DFT results

bare TiN(100) vs. amorphous SiO2 (4.1 OH nm⁻²), initial uptake of tricarbonyl(cycloheptatriene)molybdenum after the inhibitor butanal (100 Pa; a layer with a one-molecule gap in each cell wherever it stays), partial pressure of the precursor: 10 Pa by transition-state theory on r²SCAN+rVV10 (no better than guessing on published processes) (remark: this method missed its lab check on sticking probabilities; first steps on ideal surfaces, not a film's selectivity; one patch of a glass that a learned potential made; the slab has a lower form; this approach missed its lab check on selectivity; uptake on SiO2 may be too low; uptake on TiN(100) is rough) => base-10 logarithm of the TiN(100)-to-SiO2 uptake rate ratio at 150 °C -15.4